Simulation summary

| Compound | Space group | Case | Functional | Result |
|---|---|---|---|---|
| NbMoSi | P-62m | (10-10) surface, 11.9 Å film | TASK | work function 3.86 eV |
| Ba2InO3Br | P4/nmm, #129 | point defect V_O^0 (next to 2 In), 28-atom host supercell, chemical potentials taken from the elemental phases | r²SCAN+D3(BJ)-ATM | formation enthalpy 4.44 eV |
| ScMnGe | P4/nmm, #129 | - | GGA-PBEsol | bulk modulus 118 GPa |
| CuGeAsSe | R3m, #160 | point defect Se_i^0, 28-atom host supercell, chemical potentials taken from the elemental phases | PET-OMat-S (machine-learned potential) | formation enthalpy 1.59 eV |